Simulation summary

With r²SCAN+rVV10, we obtain for HBr adsorbed on bare GaP(110) (coverage 0.80 per nm², intact) (remark: at best metastable, as a reacted form is lower in r2SCAN+rVV10) a shortest Br-Ga bond length between adsorbate and surface of 2.86 Å and a largest change in Br-H bond length on adsorption of 0.012 Å.